First-principles data

According to DFT-HSE06, InO [I4/mmm] has a κ_L along the highest-κ_L direction (BTE, HSE06, 300 K) of 23.94 W/(m K) and a HSE06 isotope effect P = κ_pure/κ_nat − 1 on the lattice thermal conductivity at 300 K of 0.1 %. According to DFT-HSE06, CuSiON [Cmce] has a κ_L along the highest-κ_L direction (BTE, HSE06, 300 K) of 38.51 W/(m K) and a HSE06 isotope effect P = κ_pure/κ_nat − 1 on the lattice thermal conductivity at 300 K of 2.8 %. According to DFT-HSE06, indium gallium phosphide (In3GaP4) [P-43m] has a κ_L along the highest-κ_L direction (BTE, HSE06, 300 K) of 54.57 W/(m K). At the DFT-HSE06 level, magnesium zinc telluride (MgZn4Te5) [I-4] (temperature: 300) shows a κ_L along the highest-κ_L direction (BTE, HSE06, 300 K) of 13.95 W/(m K), an average isotopically pure lattice thermal conductivity at 300 K (BTE, HSE06) of 14.34 W/(m K), a HSE06-BTE ratio of four-phonon to total scattering for heat-conducting modes at T = 300 K of 19.2 %, a Λ_50 at 300 K (phonon BTE, HSE06) of 517.7 nm, a κ_ph(300 K) along a from HSE06 Boltzmann transport calculations of 13.95 W/(m K) and a bb component of the lattice thermal conductivity tensor at 300 K (BTE with HSE06 force constants) of 13.95 W/(m K). According to DFT-HSE06, pirquitasite (silver zinc tin sulfide) [I-4] has a κ_L along the highest-κ_L direction (BTE, HSE06, 300 K) of 1.51 W/(m K). At the DFT-HSE06 level, orthorhombic calcium zirconate [Pnma] shows a κ_L along the highest-κ_L direction (BTE, HSE06, 300 K) of 4.60 W/(m K). At the DFT-HSE06 level, indium tin oxide (In4SnO8) [C2/m] shows a κ_L along the highest-κ_L direction (BTE, HSE06, 300 K) of 15.31 W/(m K). At the DFT-HSE06 level, KVO2(SeO4)·H2O [P21/c] (temperature: 300) shows a κ_L along the highest-κ_L direction (BTE, HSE06, 300 K) of 1.43 W/(m K), an average isotopically pure lattice thermal conductivity at 300 K (BTE, HSE06) of 1.20 W/(m K), a HSE06-BTE ratio of four-phonon to total scattering for heat-conducting modes at T = 300 K of 24.0 %, a Λ_50 at 300 K (phonon BTE, HSE06) of 7.8 nm, a κ_ph(300 K) along a from HSE06 Boltzmann transport calculations of 1.15 W/(m K) and a bb component of the lattice thermal conductivity tensor at 300 K (BTE with HSE06 force constants) of 1.19 W/(m K). At the DFT-HSE06 level, ZnAlSbTe [R3m] shows a κ_L along the highest-κ_L direction (BTE, HSE06, 300 K) of 16.01 W/(m K). At the DFT-HSE06 level, zirconium nickel antimonide (Zr3Ni3Sb4) [I-43d] shows a κ_L along the highest-κ_L direction (BTE, HSE06, 300 K) of 4.46 W/(m K). According to DFT-HSE06, silver zinc gallium sulfide (AgZn2GaS4) [I-42m] (temperature: 300) has a κ_L along the highest-κ_L direction (BTE, HSE06, 300 K) of 5.88 W/(m K), an average isotopically pure lattice thermal conductivity at 300 K (BTE, HSE06) of 5.76 W/(m K), a HSE06-BTE ratio of four-phonon to total scattering for heat-conducting modes at T = 300 K of 23.0 %, a Λ_50 at 300 K (phonon BTE, HSE06) of 136.5 nm, a κ_ph(300 K) along a from HSE06 Boltzmann transport calculations of 5.88 W/(m K) and a bb component of the lattice thermal conductivity tensor at 300 K (BTE with HSE06 force constants) of 5.88 W/(m K). According to DFT-HSE06, gold scandium oxide (AuScO2) [R-3m] has a κ_L along the highest-κ_L direction (BTE, HSE06, 300 K) of 28.74 W/(m K). At the DFT-HSE06 level, La4O4S3 [Amm2] shows a κ_L along the highest-κ_L direction (BTE, HSE06, 300 K) of 7.31 W/(m K). At the DFT-HSE06 level, silver cadmium indium sulfide (AgCd2InS4) [Pmn21] (temperature: 300) shows a κ_L along the highest-κ_L direction (BTE, HSE06, 300 K) of 3.84 W/(m K), an average isotopically pure lattice thermal conductivity at 300 K (BTE, HSE06) of 3.57 W/(m K), a HSE06-BTE ratio of four-phonon to total scattering for heat-conducting modes at T = 300 K of 29.3 %, a Λ_50 at 300 K (phonon BTE, HSE06) of 157.7 nm, a κ_ph(300 K) along a from HSE06 Boltzmann transport calculations of 3.35 W/(m K) and a bb component of the lattice thermal conductivity tensor at 300 K (BTE with HSE06 force constants) of 3.44 W/(m K). At the DFT-HSE06 level, rhombohedral yttrium oxyfluoride shows a κ_L along the highest-κ_L direction (BTE, HSE06, 300 K) of 7.05 W/(m K).